Computed values

zinc silicate phase II (-0.75% equibiaxial strain in (001)) was studied in rigid-ion Morse (force field), where its energy relative to the unstrained cell equals 0.388 meV/atom and its mean in-plane stress, positive in tension equals -0.703 GPa.
HfTaTi₂O₈ (space group Pmmm) (+0.5% equibiaxial strain in (001)) was studied in CHGNet 0.3.0 (machine-learned potential), where its energy relative to the unstrained cell equals 0.835 meV/atom and its mean in-plane stress, positive in tension equals 2.242 GPa.
BaCl2 (space group P-62m) (-3% uniaxial strain along [0001]) was studied in DFT (PBE), where its energy relative to the unstrained cell equals 3.462 meV/atom and its uniaxial stress, positive in tension equals -1.111 GPa.
Within MACE-MPA-0 (machine-learned potential), ordered NbAs₀.₅P₀.₅ (space group Cc) (-1.6% equibiaxial strain in (001)) is found to have an energy relative to the unstrained cell of 10.47 meV/atom and a mean in-plane stress, positive in tension of -6.579 GPa.